First-principles data

Task: estimate the r2SCAN meta-GGA result for an O atom (bonded to 1 Ga and 2 Zn; 3.08 Å from the defect) at an O vacancy holding one H (charge +1; as H on metal; the missing O was bonded to 1 In, 1 Ga and 2 Zn; nearest metals In at 2.0 Å, Zn at 2.3 Å, Zn at 2.4 Å, Ga at 2.7 Å and Zn at 3.5 Å) in amorphous In-Ga-Zn oxide (In:Ga:Zn = 1:1:2) (remark: such values missed their lab check; a learned potential made the glass; includes a lasting rearrangement of the glass).
Answer: ¹⁷O C_Q 5.07 MHz and quadrupolar asymmetry 0.51

Q: What does r2SCAN meta-GGA give for the (B_Si + V_C) complex in 4H-SiC (on a hexagonal C lattice site and a quasi-cubic Si lattice site, total spin moment 1 μB in the 0 charge state and 0 μB in the -1 charge state) (remark: from an extrapolated curve; such barriers missed their lab check, and real ones can be far lower)?
A: The hole capture barrier Eb (classical, CCD, initial charge state q = -1) is 2.20 eV.

Q: What does ωB97M-V//ωB97X-D3(BJ) give for the reaction MoF2⁺(g) → MoF(g) + F⁺(g) (remark: not checked against measurements)?
A: The energy change on dissociation at 0 K is 14.02 eV.

Q: What does harmonic transition-state theory on r²SCAN+rVV10//rev-vdW-DF2 give for the reaction Ru(Cp)* + H* → Ru* + CpH* on Ru(0001) (remark: the same calculation in rev-vdW-DF2 missed its lab check on barriers; the saddle is only one stage's, and another may be higher; DFT didn't follow the whole path)?
A: The log10 of the forward reaction rate per site in s⁻¹ at unit coverages and 200 °C is -7.0, the log10 of the forward reaction rate per site in s⁻¹ at unit coverages and 300 °C is -3.8, the log10 of the forward reaction rate per site in s⁻¹ at unit coverages and 400 °C is -1.6 and the log10 of the reverse rate constant in s⁻¹ at 300 °C, per site at unit coverages is 4.0.

Task: estimate the r²SCAN+rVV10 result for Si-substituted Pca2₁ HfO2, 6.25% of cation sites ((111) film with εxx = εyy = -1% in the film plane, one Hf30Si2O64 SQS supercell, homogeneous reversal, former spacer layers carrying the polarization afterwards and former polar layers acting as spacers) (remark: another path to the same state is lower).
Answer: average volume per cation in the transition-state structure 33.98 Å³ and calculated energy band gap (at the transition state) 5.5 eV

Task: estimate the r²SCAN with semicore states result for an O atom (bonded to 2 In and 1 Ga at 1.81 to 2.20 Å) in low-density amorphous structure of InGaZnO4 at 5.24 grams per cubic centimetre (undefected host, quenched structure no. 5) (remark: such values missed their lab check; a learned potential made the glass).
Answer: ¹⁷O C_Q 5.61 MHz

Task: estimate the PBEsol ΔSCF on r²SCAN+rVV10 geometries result for a C atom (bonded to H and 2 C) of intact adsorbed acetylacetone (enol) on clean TiN(100) (θ = 0.86 nm⁻²) (remark: not checked against measurements).
Answer: core-level C 1s binding-energy shift (relative to C bonded to H and 2 C in gaseous Hacac, after adding the adsorbate-free surface's work function) -2.80 eV

Q: What does optB88-vdW//rev-vdW-DF2 give for the dissociation of adsorbed SiFI2 into adsorbed SiI2 and F on the Ni/Si-terminated NiSi(111) surface (remark: not checked against measurements; the surface itself rearranges; a bond is so stretched that an adsorbate may be little more than its pieces)?
A: The reaction energy relative to isolated adsorbed species, without coadsorbate interactions is -0.53 eV.

Task: estimate the harmonic transition-state theory on RPBE//rev-vdW-DF2 result for breakdown of CH3C(C)(CH2)NH2 already adsorbed on cobalt (0001) into CH3C(C)NH2* and CH2*.
Answer: log10 of the forward rate constant in s⁻¹ at 200 °C 8.1, log10 of the forward rate constant in s⁻¹ at 300 °C 9.0, log10 of the forward rate constant in s⁻¹ at 400 °C 9.6 and log10 of the reverse rate constant in s⁻¹ at 300 °C, per site at unit coverages 6.3

Q: What does HISS give for H at an interstitial site in amorphous In-Ga-Zn oxide (In:Ga:Zn = 5:1:6 at. ratio) (Fermi level at the conduction band edge, relative to ½H2) (remark: a learned potential made the glass; the activation energy is too high, to judge by measurements)?
A: The standard deviation among samples of the sum E_f(most stable site) + long-range Em, charge +1 is 0.13 eV.

Task: estimate the LAK on r²SCAN geometries result for a Zn atom (bonded to 4 O at 1.90 to 2.05 Å) in amorphous In-Ga-Zn-O (In:Ga:Zn = 2:1:3) (undefected host, quenched structure no. 2) (remark: such values missed their lab check; a learned potential made the glass).
Answer: QCC C_Q for Zn-67 -22.0 MHz

Q: What does rev-vdW-DF2 give for the reaction CHNH* → CH* + NH* on Mo(111) (remark: this method missed its lab check)?
A: The Ea from the adsorbed reactant is 0.39 eV.

Task: estimate the transition-state theory on rev-vdW-DF2//r²SCAN+rVV10 result for the reaction O-H* + HfCl4 → O-HfCl3* + HCl at a full inhibitor layer of aniline (bound by aniline + OH* → C6H6N* + H2O; 3.6 per nm²), less one molecule per cell, on wurtzite CoO(0001) with 5.7 bridging OH per nm² (a model of cobalt's native oxide) (1.40 nm² cell, gas at 10 Pa) (remark: not checked against measurements; from a constrained structure, not a true saddle; the true top may be higher; this method nearly closes the oxide's gap; with estimated vibrations).
Answer: activation energy for reaction out of the adsorbed state from the Arrhenius equation at 250 °C 0.84 eV, base-10 logarithm of the unimolecular rate constant from the adsorbed state in s⁻¹ at 250 °C 5.0 and log10 of the probability of reaction per gas-surface collision at 250 °C 0.0

Q: What does ωB97M-V//ωB97X-D3(BJ) give for an intermediate of the gas-phase ligand exchange Ru(CH3)Cp(CO)2 + AlH3 → RuH(CH3)(CO)2 + AlH2Cp (singlet, with both the old and the new bonds) (remark: not checked against measurements)?
A: The relative enthalpy ΔH at 298 K (isolated reactants taken as zero) is -67.5 kJ/mol.

Q: What does PBEsol on HSE06 geometries give for N on O's site in wurtzite ZnO [P63mc] (charge 0, spin 1/2, about Cs symmetry, nucleus: N with 4 Zn at 1.96 to 2.01 Å, part of the defect and with the most spin) (remark: its structure isn't quite that of the measured centre)?
A: The isotropic hyperfine parameter A_iso of ¹⁴N is 13.8 MHz, the ¹⁴N anisotropic hyperfine constant b (A∥ = a + 2b) is 21.7 MHz, the ¹⁴N nuclear quadrupole coupling constant is 3.57 MHz and the Voronoi spin population of the atom is 0.473 electrons.

Q: What does r²SCAN ΔSCF on r²SCAN+rVV10 geometries give for an Al atom (in C4H10AlO4; bonded to O and C, and to 2 O of the surface) of the adsorbed product of the step O-AlMe(OiPr)* + O3 → O-AlMe(OCMe2-OOOH)* (earlier: AlMe2(OiPr) monomer binds at O-H and loses Me as CH4) on α-cristobalite SiO2(101) with 4.9 single silanols per nm² (coverage 0.61 per nm²) (remark: not checked against measurements; the product may have lower forms)?
A: The Al 2p3/2 CLS (ref. Al bonded to O and 2 C in gas-phase DMAI) is 0.11 eV, the initial-state part of the Al 2p3/2 shift (relative to Al bonded to O and 2 C in gaseous AlMe2(OiPr)) is 0.71 eV and the final-state (screening) part of the Al 2p3/2 shift (relative to Al bonded to O and 2 C in gaseous AlMe2(OiPr)) is -0.60 eV.